Simulation summary

Calculations on the reaction COH* → OH* + C* on Mo(321) with rev-vdW-DF2 yield a breaking C-O bond distance at the TS of 1.87 Å, an imaginary frequency of the transition state (magnitude, rigid slab) of 343 cm^-1, a transition-state net Bader charge of the adsorbate of -1.33 e and a ZPVE correction to the forward barrier height of -0.06 eV.
With rev-vdW-DF2, we obtain for the reaction CH3C(CH2)C(CH2)(CH3)O* → dmbd* + O* on Ru(0001) (dmbd: 2,3-dimethylbutadiene) a breaking C-O bond distance at the TS of 1.80 Å, an imaginary frequency of the transition state (magnitude, rigid slab) of 395 cm^-1, a transition-state net Bader charge of the adsorbate of -0.94 e and a ZPVE correction to the forward barrier height of -0.02 eV.
With rev-vdW-DF2, we obtain for HCHO* → CH2* + O* on Rh(211) a breaking C-O bond distance at the TS of 1.97 Å, an imaginary frequency of the transition state (magnitude, rigid slab) of 480 cm^-1, a transition-state net Bader charge of the adsorbate of -0.72 e and a ZPVE correction to the forward barrier height of -0.06 eV.
Calculations on CH3C(O)CH2O* → CH3C(CH2)O* + O* on Cu(111) with rev-vdW-DF2 yield a breaking C-O bond distance at the TS of 1.98 Å, an imaginary frequency of the transition state (magnitude, rigid slab) of 372 cm^-1, a transition-state net Bader charge of the adsorbate of -1.07 e and a ZPVE correction to the forward barrier height of -0.07 eV.
With rev-vdW-DF2, we obtain for CHOH* → CH* + OH* on Ir(111) a breaking C-O bond distance at the TS of 2.06 Å, an imaginary frequency of the transition state (magnitude, rigid slab) of 341 cm^-1, a transition-state net Bader charge of the adsorbate of -0.47 e and a ZPVE correction to the forward barrier height of -0.08 eV.